Crystal & Symmetry & Case & Theory & Remark & Formation energy [eV] \\
\hline
orthorhombic intermetallic Ag$_{2}$In & Pnma & point defect In$_\text{Ag}^{0}$ (site 1 of 2), 24-atom host supercell, Ag-rich regime & BEEF-vdW & doubtful: it includes the strain energy of another functional's geometry & 0.7 \\
Ag4CuIn & Cm & neutral H interstitial, 36-atom cell, from the pure elements & HSE06 & doubtful: it includes the strain energy of another functional's geometry & 0.5 \\